Calculated properties

Within r²SCAN, Ti4NiSi4 in Pnma is found to have a density of 4.79 g/cm³, an energy above competing phases of 27 meV/atom, a cohesive energy of 5.47 eV/atom and a states at Fermi level of 0.56 per eV per atom. C40 VSi2 in P6_422 was studied in r2SCAN+rVV10, where its density equals 4.77 g/cm³, its energy above competing phases equals -133 meV/atom, its cohesive energy equals 5.35 eV/atom and its states at Fermi level equals 0.53 per eV per atom. In experiments on it, the density is 4.63 g/cm³ (C40).